Computed values

[DFT (LDA)] InAuN2 (R-3m, no. 166): N(E) within ~0.2 eV of EF = 0.564 states/eV per atom, mean Fermi speed = 5.163 10⁵ m/s
[PBE+U] beta-BaV2P4O14: net magnetic moment μ = 0.2 μB/atom
[DFT-PBE] DyNi4C (P6/mmm, no. 191): formation energy from the elements = -0.3 eV/atom
[PBE+U] Mg7ZnSe8 (Cmmm, no. 65): electron effective mass = 0.26 m0